First-principles data

crystal	system	theory	remark	result
SiO₂(101) surface (α-cristobalite) bearing 4.9 OH/nm² as single silanols	reaction O-H* + Hf(MeCp)2Me(OMe) → O-Hf(MeCp)2Me* + MeOH (first ligand exchange), 1.63 nm² cell	transition-state theory on ωB97M-V//r²SCAN+rVV10	r2SCAN+rVV10 missed its lab check on barriers	common logarithm of the rate constant in s⁻¹ for the adsorbed reactant to cross the barrier at 100 °C 7.1; common logarithm of the rate constant in s⁻¹ for the adsorbed reactant to cross the barrier at 200 °C 8.1; common logarithm of the rate constant in s⁻¹ for the adsorbed reactant to cross the barrier at 300 °C 8.8; common logarithm of the rate constant in s⁻¹ for the adsorbed reactant to cross the barrier at 400 °C 9.2
amorphous InGaZnO₄ generated with a cooling rate of 270 K/ps	Ga atom (bonded to 5 O; 3.54 Å from the defect) at interstitial H (charge -1; as H on metal; nearest metals Zn at 1.6 Å, In at 1.8 Å, Ga at 2.5 Å, Zn at 3.0 Å and In at 3.2 Å)	HSE06 on r²SCAN geometries	such values missed their lab check; a learned potential made the glass; usually not the lowest form at this charge	⁷¹Ga quadrupolar coupling constant C_Q -20.5 MHz